Computed values

Q: What does PW6B95-D3(BJ)//ωB97X-D3(BJ) give for the gas-phase oxidative addition Rh(EtCp) + PH3 → RhH(EtCp)(PH2) (remark: the same calculation in ωB97M-V missed its lab check on transition metals' reaction enthalpies)?
A: The heat of reaction ΔH at 298 K is -181.1 kJ/mol.

Task: estimate the BEEF-vdW on rev-vdW-DF2 geometries result for an ordered monolayer of the carboxylic acid C12H25NO2 (R-COOH → RCOO* + ½ H2, R = 11-aminoundecyl) on pristine Ta(110) (areal density 4.35 nm⁻², 1-molecule supercell) (remark: not checked against measurements).
Answer: surface work function prior to functionalisation 5.01 eV